Computed values

When the (11-1) surface of Cu2ZnSiTe2S2 [C2] is calculated with r²SCAN, the surface energy is 0.3 J/m2. When NASICON-type NaHf2(AsO4)3 is calculated with r2SCAN+rVV10, the volume is 15 Å³/atom. When Gd12Al20O47S [P1, No. 1] is calculated with HSE06, the calculated band gap is 4.8 eV. We ran r²SCAN on the (010) surface plane of Y2Ir2Ga [C2/c, No. 15] and found that its work function is 3.6 eV.